{"compound": "hydroxylated m-HfO2(-111) with 2.3 terminal and 2.3 bridging OH groups per nm²", "system": "band of the umbrella of CH3 bonded to C (2 modes per cell) at the reacting site after the step O-H* + AlEt3 → O-AlEt2* + C2H6, 1.3 nm² supercell", "method": "r²SCAN+rVV10", "remark": "such values missed their lab check in r2SCAN+rVV10; the product may have lower forms", "lowest harmonic normal-mode frequency within the band [1/cm]": 1373, "harmonic frequency ω of the band's highest-frequency mode [1/cm]": 1378}